Computed values

Calculations on HfTeHI [R3m] with r²SCAN+D3(BJ) yield a mean atomic volume of 22.6 A^3/atom. Calculations on Pt3FePdNi3 [P4mm] with r²SCAN yield a mean atomic volume of 13.2 A^3/atom.